Simulation summary

DFT-r2SCAN gives Ti3FeC (space group No. 63) a volume scaling exponent of the magnetic moment of 2.79 and an inverse volume compressibility of 128 GPa.
r2SCAN with spin–orbit coupling predicts that KSrPSe4 (space group No. 11) has a hole-band spin splitting of 0.00 meV, a valence-band spin-splitting constant of 0.00 eV Å, a SOC-induced conduction-band spin splitting of 0.00 meV and a coefficient α of the linear-in-k spin splitting in the conduction band of 0.00 eV Å.
DFT-r2SCAN gives Sc2Ir3Ga (space group P-3m1) an ε′(633 nm) of -3.8 and an imaginary part of the dielectric function at 633 nm of 19.
DFT-r2SCAN gives BaNi2In3 (space group No. 63) a number of electrons in occupied 5p states per In atom of 2.5 and an E_F-referenced center of mass of the occupied In 5p partial DOS of -2.84 eV.